Computed values

When a Zn atom (bonded to 4 O; 3.36 Å from the defect) at interstitial H (charge -1; as H on metal; nearest metals Ga at 1.6 Å, Zn at 1.8 Å, Ga at 3.0 Å, Ga at 3.1 Å and Ga at 3.2 Å) in amorphous gallium zinc oxide with an atomic Ga:Zn ratio of 2:1 is calculated with LAK on r2SCAN geometries (remark: such values missed their lab check; a learned potential made the glass; usually not the lowest form at this charge; includes a lasting rearrangement of the glass), the C_Q (e²qQ/h) of ⁶⁷Zn is 19.6 MHz.
When Ti in solid solution in Ta₂C (tantalum carbide) (No. 164) (rich limits set by the pure elements or spontaneous vacancies, ignoring other compounds) is calculated with r2SCAN meta-GGA (remark: not checked against measurements; a lower, disordered structure isn't counted; this route is in doubt), the Ta-rich equilibrium activation enthalpy of interstitial diffusion, with its most stable site as the zero of energy is 9.54 eV and the C-rich equilibrium activation enthalpy of interstitial diffusion, with its most stable site as the zero of energy is 10.64 eV.
We ran HSE06 hybrid DFT on interstitial Ti near the interface of SiO2 on Si(001) (model 2) (1.0 Å into the Si from interface 1, bonded to 3 O + 1 Si at charge +2, bonded to 3 O + 1 Si at charge -1, Fermi level at the VBM of Si, against hcp Ti) (remark: one site in one model; a hybrid's energy for a metal is a doubtful reference; not checked against measurements) and found that its formation energy (q = +1) is -0.92 eV, its formation energy (q = 0) is 0.01 eV and its formation energy (q = -1) is 0.75 eV.
When a Ga atom (with a share of the trapped electrons; neighbours O at 1.87, 1.99, 2.00 and 2.07 Å; nearest metal Ga at 2.47 Å; 2.6 Å from the defect) at interstitial H (charge -1; as a hydroxyl; nearest metals Zn at 2.4 Å, In at 2.6 Å, Ga at 2.6 Å, Ga at 2.6 Å and Zn at 2.7 Å) in amorphous multicomponent oxide with In, Ga and Zn cations in a mole ratio of 1:3:6 is calculated with HSE06 on r2SCAN geometries (remark: such values missed their lab check; a learned potential made the glass; metals trap two of the electrons, and in HSE06 such forms are almost never as stable as charge +1), the NQCC C_Q for Ga-71 is -20.8 MHz and the EFG tensor asymmetry is 0.68.